DFT results

* MnIrSi (space group P-62m, hexagonal): r2SCAN + SOC Mn orbital moment for magnetization along the c axis 0.042 μ_B, Ir orbital moment for magnetization along the c axis 0.037 μ_B, Mn orbital moment for magnetization along the a axis 0.047 μ_B, Ir orbital moment for magnetization along the a axis 0.029 μ_B
* Bi4VTe7 (space group P-3m1): r2SCAN + SOC V orbital moment for magnetization along the a axis -0.037 μ_B